Simulation summary

| compound | theory | remark | reaction threshold energy from thermochemistry at 0 K [eV] |
|---|---|---|---|
| gas-phase dissociative electron attachment e⁻ + AlMe2(iPr) → AlMe(iPr) + CH3⁻ | PBE0-D3(BJ)//ωB97X-D3(BJ) | not checked against measurements | 3.44 |
| Ge⁻ production from gas-phase GeCl by electron attachment with Cl atom loss | B2GP-PLYP-D3(BJ)//ωB97X-D3(BJ) | not checked against measurements | 2.87 |